According to DFT-HSE06, Zr_W + H adatom pair in a suspended 2H-WS₂ monolayer has a favoured charge state q for E_F in the middle of the gap of -1 e, a q_max (stable charge states) of 0.00 e and a lower end of the range of stable charges of -1 e.
According to ωB97M-V//ωB97X-D3(BJ), the gas-phase dissociation N2O⁺ → NO + N⁺ (parent molecule: nitrous oxide) (remark: not checked against measurements) has a dissociation energy at 0 K of 6.68 eV.
At the B2GP-PLYP-D3(BJ)//ωB97X-D3(BJ) level, the gas-phase dissociative ionization e⁻ + BMe(NH2) → BMe + NH2⁺ + 2 e⁻ (remark: not checked against measurements) shows a thermochemical threshold at 0 K of 15.72 eV.
According to RPBE on r²SCAN+rVV10 geometries, one Sr atom on defect-free freestanding single-layer 1T-PtSe₂ (remark: not checked against measurements; may not be converged) has a penetration barrier through the sheet from the landing site of 2.39 eV.